First-principles data

At the PBEsol+SOC level, Mn2CoZn in P4mm, no. 99 (-1.5% biaxial strain parallel to (100)) shows a computed band gap of 0.0 eV.
At the BLYP level, InAl3P3Sb in Pmm2, no. 25 (+3% biaxial strain parallel to (001)) shows a computed band gap of 1.1 eV.